PdPtGe(100) in P4/nmm, No. 129, film thickness 3.8 Å; r²SCAN; ⟨dNN⟩: 2.470 Å; extent of the slab's atomic coordinates along the surface normal: 1.970 Å; shortest interatomic distance: 2.461 Å
LaAu2ZnAl2 in P-3m1, (11-20) surface, 8.8 Å film; r²SCAN; ⟨dNN⟩: 2.690 Å; extent of the slab's atomic coordinates along the surface normal: 6.692 Å; shortest interatomic distance: 2.522 Å
Zr2Co2Sn in P4/mbm, (100) surface, 14.2 Å film; r²SCAN; ⟨dNN⟩: 2.611 Å; extent of the slab's atomic coordinates along the surface normal: 12.76 Å; shortest interatomic distance: 2.480 Å
Y3Rh2Ag(101) in P4/mmm, No. 123, film thickness 9.7 Å; r²SCAN; ⟨dNN⟩: 2.837 Å; extent of the slab's atomic coordinates along the surface normal: 8.358 Å; shortest interatomic distance: 2.677 Å
Pt3Ag2(0001) in P-3m1, No. 164, film thickness 11.8 Å; r²SCAN; ⟨dNN⟩: 2.766 Å; extent of the slab's atomic coordinates along the surface normal: 9.541 Å; shortest interatomic distance: 2.766 Å
Pb4SnS5(010) in C2/m, No. 12, film thickness 4.1 Å; r²SCAN; ⟨dNN⟩: 2.678 Å; extent of the slab's atomic coordinates along the surface normal: 2.107 Å; shortest interatomic distance: 2.603 Å
orthorhombic tungsten ditelluride, 2D sheet, 2 layers thick; r2SCAN+rVV10; ⟨dNN⟩: 2.743 Å; thickness between the outermost atoms: 11.34 Å; average interlayer spacing: 7.192 Å
Ba2Cu4Zn5(100) in C2/m, No. 12, film thickness 15.3 Å; r²SCAN; ⟨dNN⟩: 2.555 Å; extent of the slab's atomic coordinates along the surface normal: 14.94 Å; shortest interatomic distance: 2.331 Å
LaNiAgSi2 in P4/nmm, (100) surface, 4.2 Å film; r²SCAN; ⟨dNN⟩: 2.436 Å; extent of the slab's atomic coordinates along the surface normal: 3.028 Å; shortest interatomic distance: 2.240 Å
MgZn2P2(11-20) in P-3m1, No. 164, film thickness 3.9 Å; HSE06; ⟨dNN⟩: 2.401 Å; extent of the slab's atomic coordinates along the surface normal: 2.236 Å; shortest interatomic distance: 2.364 Å
Y3NiIn3Sn2(10-10) in P-62m, No. 189, film thickness 13.0 Å; r²SCAN; ⟨dNN⟩: 2.851 Å; extent of the slab's atomic coordinates along the surface normal: 11.18 Å; shortest interatomic distance: 2.701 Å
MgPbSnS3(11-20) in P3m1, No. 156, film thickness 5.9 Å; GGA-PBEsol; ⟨dNN⟩: 2.531 Å; extent of the slab's atomic coordinates along the surface normal: 4.113 Å; shortest interatomic distance: 2.374 Å
CuHg2InSe4 in Cm, (010) surface, 8.4 Å film; r²SCAN; ⟨dNN⟩: 2.486 Å; extent of the slab's atomic coordinates along the surface normal: 7.047 Å; shortest interatomic distance: 2.333 Å
NiS2 in Pnnm, (100) surface, 18.1 Å film; r²SCAN; ⟨dNN⟩: 2.135 Å; extent of the slab's atomic coordinates along the surface normal: 17.52 Å; shortest interatomic distance: 2.032 Å
CaZnPb, (10-10) film, about 12 Å thick, with In for the outermost Zn; GGA-PBEsol; ⟨dNN⟩: 2.953 Å; thickness between the outermost atoms: 11.62 Å; distance from a substituted site to the nearest host atom in the film: 3.127 Å
EuFCl in P4/nmm, (100) surface, 10.1 Å film; GGA-PBEsol; ⟨dNN⟩: 2.578 Å; extent of the slab's atomic coordinates along the surface normal: 8.329 Å; shortest interatomic distance: 2.342 Å
NbNiAl2(110) in P4/mmm, No. 123, film thickness 6.0 Å; r²SCAN; ⟨dNN⟩: 2.529 Å; extent of the slab's atomic coordinates along the surface normal: 4.138 Å; shortest interatomic distance: 2.391 Å
HgZn2S3(110) in Cmc21, No. 36, film thickness 7.6 Å; HSE06; ⟨dNN⟩: 2.311 Å; extent of the slab's atomic coordinates along the surface normal: 7.017 Å; shortest interatomic distance: 2.237 Å
potassium trisulfide(100) in Cmc21, No. 36, film thickness 3.6 Å; HSE06; ⟨dNN⟩: 2.449 Å; extent of the slab's atomic coordinates along the surface normal: 3.295 Å; shortest interatomic distance: 2.058 Å
AgCrTe2(10-10) in R-3m, No. 166, film thickness 5.7 Å; r²SCAN; ⟨dNN⟩: 2.693 Å; extent of the slab's atomic coordinates along the surface normal: 6.343 Å; shortest interatomic distance: 2.617 Å
MnCo(10-10) in P-3m1, No. 164, film thickness 8.5 Å; GGA-PBEsol (remark: doubtful); ⟨dNN⟩: 2.384 Å; extent of the slab's atomic coordinates along the surface normal: 6.983 Å; shortest interatomic distance: 2.375 Å
Ta2NbGa2(100) in P4/mbm, No. 127, film thickness 13.7 Å; r²SCAN; ⟨dNN⟩: 2.585 Å; extent of the slab's atomic coordinates along the surface normal: 12.49 Å; shortest interatomic distance: 2.469 Å
MgRuCoGe in F-43m, (110) surface, 14.6 Å film; r²SCAN; ⟨dNN⟩: 2.519 Å; extent of the slab's atomic coordinates along the surface normal: 13.42 Å; shortest interatomic distance: 2.434 Å
BaTiPt(100) in P4/nmm, No. 129, film thickness 11.3 Å; r²SCAN; ⟨dNN⟩: 2.807 Å; extent of the slab's atomic coordinates along the surface normal: 9.918 Å; shortest interatomic distance: 2.434 Å
Rb2NaMnO4(010) in P21/m, No. 11, film thickness 8.9 Å; HSE06; ⟨dNN⟩: 2.034 Å; extent of the slab's atomic coordinates along the surface normal: 8.283 Å; shortest interatomic distance: 1.654 Å
manganese diantimonide(111) in Pa-3, No. 205, film thickness 7.5 Å; GGA-PBEsol; ⟨dNN⟩: 2.698 Å; extent of the slab's atomic coordinates along the surface normal: 5.813 Å; shortest interatomic distance: 2.690 Å
Sr2ZnPBi(100) in Cmc21, No. 36, film thickness 8.8 Å; r²SCAN; ⟨dNN⟩: 2.678 Å; extent of the slab's atomic coordinates along the surface normal: 6.877 Å; shortest interatomic distance: 2.301 Å
BaRh2In5, (010) surface slab, ≈8-Å-thick layer with the outermost In substituted by Ga, indices in the ordered crystal's lattice basis; GGA-PBEsol; ⟨dNN⟩: 2.613 Å; thickness between the outermost atoms: 6.141 Å; distance from a substituted site to the nearest host atom in the film: 2.415 Å
Au6Cu5In(001) in P2/m, No. 10, film thickness 13.3 Å; r²SCAN; ⟨dNN⟩: 2.666 Å; extent of the slab's atomic coordinates along the surface normal: 11.29 Å; shortest interatomic distance: 2.637 Å
Au4Cu2Zn3(001) in C2/m, No. 12, film thickness 17.7 Å; r²SCAN; ⟨dNN⟩: 2.642 Å; extent of the slab's atomic coordinates along the surface normal: 15.65 Å; shortest interatomic distance: 2.621 Å
Co3Pt4Ni2, (100) surface slab, ≈8-Å-thick layer with the outermost Pt substituted by Pd, indices in the ordered crystal's lattice basis; GGA-PBEsol; ⟨dNN⟩: 2.477 Å; thickness between the outermost atoms: 6.435 Å; distance from a substituted site to the nearest host atom in the film: 2.514 Å
Mg5In2Sn2 in C2/m, (001) surface, 18.5 Å film; r²SCAN; ⟨dNN⟩: 3.043 Å; extent of the slab's atomic coordinates along the surface normal: 16.91 Å; shortest interatomic distance: 3.005 Å